First-principles data

With PBE0-D3(BJ)/SMD//B3LYP-D4 with no outer waters, we obtain for the aqueous conversion of [PbBr(H2O)4]⁺ (roughly square pyramidal, singlet) to [PbBr(H2O)2]⁺ (trigonal pyramidal, singlet) (mass-balanced with liquid-phase water) (remark: not checked against measurements) a ΔG° at 25 °C of -8.1 kJ mol⁻¹.